Simulation summary

ωB97M-V//ωB97X-D3(BJ) run on the gas-phase dissociation 4-MeOC6H4NH2⁻ (in loosely held pieces) → C7H7O⁻ (SMILES COc1cc[c]cc1) + NH2, parent molecule: 4-methoxyaniline (remark: not checked against measurements; the ion is at best metastable) finished: D(0 K) = 2.76 eV
ωB97M-V//ωB97X-D3(BJ) run on reaction SiFCl₃⁺(g) → SiCl₃⁺(g) + F(g) (remark: not checked against measurements) finished: D(0 K) = 2.76 eV
ωB97M-V//ωB97X-D3(BJ) run on gas-phase dissociation SiMe(OH)2⁺ → SiMe(OH)⁺ + OH (remark: not checked against measurements) finished: D(0 K) = 5.75 eV
ωB97M-V//ωB97X-D3(BJ) run on gas-phase dissociation BaMe2⁻ → BaMe + CH3⁻ (remark: not checked against measurements) finished: D(0 K) = 2.58 eV
ωB97M-V//ωB97X-D3(BJ) run on unimolecular decomposition Zr(SiH₃)₄⁻ → SiH₃ + Zr(SiH₃)₃⁻ in vacuum (remark: not checked against measurements) finished: D(0 K) = 2.82 eV
ωB97M-V//ωB97X-D3(BJ) run on gas-phase dissociation MoCp(CO)(NO)⁻ → MoCp(CO)⁻ + NO (remark: not checked against measurements; far from the other functionals; a ground state's spin is unsure) finished: D(0 K) = 3.75 eV
ωB97M-V//ωB97X-D3(BJ) run on gas-phase dissociation GaH3(OH2)⁻ (in loosely held pieces) → GaH2(OH2)⁻ (as loosely held pieces) + H (remark: not checked against measurements) finished: D(0 K) = 2.35 eV
ωB97M-V//ωB97X-D3(BJ) run on rearranged MoCl₅(OH)⁺ → MoCl₄(OH)⁺ + Cl (gas phase) (remark: not checked against measurements) finished: D(0 K) = 1.48 eV
ωB97M-V//ωB97X-D3(BJ) run on gas-phase dissociation In(allyl)Me⁺ → InMe + allyl⁺ (remark: not checked against measurements) finished: D(0 K) = 2.64 eV
ωB97M-V//ωB97X-D3(BJ) run on gas-phase elimination of an atomic hydrogen anion from SnH₃F⁻ to leave SnH₂F (remark: not checked against measurements) finished: D(0 K) = 2.60 eV
ωB97M-V//ωB97X-D3(BJ) run on gas-phase dissociation TiF3(NMe2)⁺ → TiF2(NMe2)⁺ + F (remark: not checked against measurements) finished: D(0 K) = 4.52 eV
ωB97M-V//ωB97X-D3(BJ) run on gas-phase dissociation MoCp(OH)⁺ → Mo(OH) + Cp⁺ (remark: not checked against measurements) finished: D(0 K) = 6.23 eV
ωB97M-V//ωB97X-D3(BJ) run on gas-phase dissociation SbH2(tBu)⁻ → SbH(tBu) + H⁻ (remark: not checked against measurements; the ion is at best metastable) finished: D(0 K) = 1.47 eV
ωB97M-V//ωB97X-D3(BJ) run on gas-phase fragmentation of precursor ion PO₂(OH)⁺ to product ion PO₂⁺ and neutral OH (remark: not checked against measurements) finished: D(0 K) = 3.40 eV
ωB97M-V//ωB97X-D3(BJ) run on the gas-phase dissociation TiF4(NH3)⁻ → TiF3(NH3) + F⁻ (remark: not checked against measurements) finished: D(0 K) = 3.20 eV
ωB97M-V//ωB97X-D3(BJ) run on the gas-phase dissociation SnCl3(NiPr2)⁻ → SnCl2(NiPr2) + Cl⁻ (remark: not checked against measurements) finished: D(0 K) = 1.67 eV